Computed values

[r²SCAN] Mg2Pd3Au4 (C2/m): colour CIELAB (L*) = 80, colour CIELAB (a*) = 2, colour CIELAB (b*) = 5, colour CIELAB (C*) = 5
[HSE06] Cs3RbAg2F9 (P-3m1): computed least direct gap = 1.08 eV
[r2SCAN shifted to the HSE06 gap] La2BiO5 (lanthanum bismuth oxide) (C2): refractive index at long wavelengths = 2.12, electronic permittivity = 4.51, refractive index at 589 nm = 2.24, birefringence at long wavelengths = 0.051, birefringence at 589 nm = 0.039, onset of direct absorption at 1 per μm = 2.56 eV
[r2SCAN+U] KCu2H3S2O10 (C2/m): nearest neighbours (H–O) = 0.98 Å, nearest neighbours (S–O) = 1.45 Å, nearest neighbours (Cu–O) = 1.96 Å, nearest neighbours (K–O) = 2.74 Å
[r2SCAN+rVV10] Cs7O2Br3 (I4/mmm): energy above hull = 57 meV/atom, cohesive energy = 2.90 eV/atom, density = 4.23 g/cm³
[HSE06] ScCaAsO (Pmma): computed band gap = 0.47 eV
[r²SCAN] Zr2CoCuSn2 (P3m1): states at Fermi level with spin-orbit coupling = 0.08 per eV per atom
[r²SCAN] Tm2C3O9 (I2_13): volume = 13.0 Å³ per atom
[r²SCAN] ordered Hf0.5Ti1.5N (P-3m1): bulk modulus = 179 GPa
[r²SCAN] Sr2GdO4 (strontium gadolinium oxide) (Pbam): plasma frequency = 0.88 eV, rms Fermi velocity = 1.30 ×10⁵ m/s, resistivity times mean free path = 93.4 ×10⁻¹⁶ Ω m², lowest plasma frequency = 0.57 eV, highest plasma frequency = 1.23 eV, resistivity times mean free path along best axis = 50.9 ×10⁻¹⁶ Ω m²
[r2SCAN+rVV10] Ba3As4O (P2_1/c): electron mass (along b) = 0.58 m_e, electron mass (at 3° from a) = 0.71 m_e, electron mass (at 3° from the normal to the ab plane) = 3.3 m_e
[r²SCAN] Mg2In2Sn3 intermetallic (Cmmm): absorption of a small sphere in water (400 to 700 nm) = 5.0 μm²/μm³, absorption of a small sphere in water (700 to 1350 nm) = 1.4 μm²/μm³
[r2SCAN+rVV10] B6N6H10 (C2/c): electron effective mass = 1.90 electron masses
[r²SCAN] Y2BaSi2O7F2 (P-1): field gradient Vzz (Ba) = -12.1 ×10²¹ V/m², field gradient's asymmetry (Ba) = 0.88, quadrupole coupling size (Ba) = 69.2 MHz, highest NQR line (Ba) = 38.8 MHz
[r2SCAN+rVV10] C8H17N3O4S2 (P21): mean Bader charge (C) = 0.26 e, mean Bader charge (H) = 0.09 e, mean Bader charge (O) = -1.41 e, mean Bader charge (N) = -1.48 e, mean Bader charge (S) = 3.18 e
[GW (G₀W₀@r2SCAN)] LaCO (C2/m): quasiparticle weight at valence top = 0.76, quasiparticle weight at conduction bottom = 0.81
[r²SCAN] Ca2Ni4AlSn3 intermetallic (P-4m2): colour CIELAB (L*) = 79, colour CIELAB (a*) = -1, colour CIELAB (b*) = 10, colour CIELAB (C*) = 10
[r²SCAN] Sc5O7 (scandium oxide) (C2/m): colour CIELAB (L*) = 30, colour CIELAB (a*) = 6, colour CIELAB (b*) = -8, colour CIELAB (C*) = 10
[r²SCAN] Cu3Sn (Cmcm): elastic constant (C11) = 185 GPa, elastic constant (C12) = 90.1 GPa, elastic constant (C13) = 97.0 GPa, elastic constant (C22) = 158 GPa, elastic constant (C23) = 104 GPa, elastic constant (C33) = 208 GPa
[HSE06] EuV2O9I (Pbcm): computed band gap = 2.70 eV
[r²SCAN] LaMg2Sn2 (I4/mmm): plasma frequency = 4.34 eV, rms Fermi velocity = 6.48 ×10⁵ m/s, resistivity times mean free path = 17.7 ×10⁻¹⁶ Ω m², lowest plasma frequency = 3.43 eV, highest plasma frequency = 5.74 eV, resistivity times mean free path along best axis = 10.9 ×10⁻¹⁶ Ω m²
[r2SCAN+rVV10] C23H13Cl2NO (P-1): distance to the next valence band = 0.05 eV
[r²SCAN] Al2Pt2Co2MnTi (P-4m2): colour CIELAB (L*) = 78, colour CIELAB (a*) = -2, colour CIELAB (b*) = -2, colour CIELAB (C*) = 3
[r²SCAN] ZrCu2Bi2O4S2 (I4/mmm): electron mass (in the ab plane) = 0.24 m_e, electron mass (along c) = 0.57 m_e